PbSi4 in Imm2, on the lattice of SnSi4 by DFT (r2SCAN) → bulk modulus 84 GPa
Hg3Be3SeTe5 in P3m1 by MACE-MPA-0 (machine-learned potential) (remark: without LO-TO splitting) → top optical phonon 489 cm⁻¹
Al6N5As in R3 by vdW-DF2 → calculated smallest direct gap 2.074 eV
Hf3Sc3Ru4Ir2 in P4/mmm by r2SCAN+rVV10 → volume 16.5 Å³ per atom
AgMg2O6Cl in R3 by DFT (PBEsol) → volume 12.6 Å³ per atom
HfPt2 in I4/mmm by LAK → energy of formation -1.17 eV per atom
W2Ca6N6O in R-3 by hybrid DFT (HSE06) → calculated band gap 2.11 eV
Hg6Mg2Sr in Immm, +1.2% biaxial strain in the (001) plane by hybrid DFT (HSE06) → calculated band gap 0.00 eV
Bi2AgPd9 in P4/mmm by PET-MAD-S 1.6 (machine-learned potential) → volume 16.7 Å³ per atom
Nb4HfCN4 in R3m by SCAN+rVV10 (remark: doubtful: it includes the strain energy of another functional's geometry) → energy of formation -1.27 eV per atom
TaHfSTe3 in P3m1 by HSEsol → density of states within about 0.2 eV of the Fermi level 0.489 states/eV per atom
Fe2Co3Ge in C2/m by PET-OMat-S (machine-learned potential) → shear modulus (Hill average) 66.39 GPa, Young's modulus (Hill average) 176.0 GPa, Poisson's ratio (Hill average) 0.325, longitudinal speed of sound in a polycrystal 5.452 km/s, transverse speed of sound in a polycrystal 2.774 km/s, elastic Debye temperature 409.0 K
Nb3B4 in Immm, +1% biaxial strain in the (100) plane by LAK → density of states within about 0.2 eV of the Fermi level 0.282 states/eV per atom
Sr2Se3 in P-1 by MGGAC → mean electron mass 0.37 electron masses
Mn2GeAl in P4/mmm by hybrid DFT (HSE06) → density of states within about 0.2 eV of the Fermi level 0.459 states/eV per atom, spin polarisation near the Fermi level -55.13 %, largest spin moment on one atom 3.215 μB
NiFe7 in Cmmm by DFT (PBEsol) → density of states within about 0.2 eV of the Fermi level 1.010 states/eV per atom, spin polarisation near the Fermi level 19.49 %, largest spin moment on one atom 2.343 μB
stannite SnCoAg2S4 by hybrid DFT (HSE06) → net moment 0.38 μB per atom
Ag8Ni in I4/mmm, +6.75% shear strain between [001] and [100] by SCAN → density of states within about 0.2 eV of the Fermi level 0.321 states/eV per atom
K2SBr3F3 in Fmm2 by DFT (r2SCAN) → calculated smallest direct gap 1.978 eV
InPSTe2 in Imm2, at 1 GPa by DFT (r2SCAN) → volume 26.5 Å³ per atom
CuNb3 in Cmmm by DFT (PBEsol) → transverse speed of sound in a polycrystal 2.385 km/s, elastic Debye temperature 317.3 K
Sn4Cu2VZr in P4mm by hybrid DFT (HSE06) → energy of formation -0.10 eV per atom
Zn4Sr3Si2 in C2/m, +0.75% biaxial strain in the (001) plane by DFT (PBEsol) → volume 23.6 Å³ per atom
Ta3HfSi2Ge2 in Pm by WC → density of states within about 0.2 eV of the Fermi level 0.544 states/eV per atom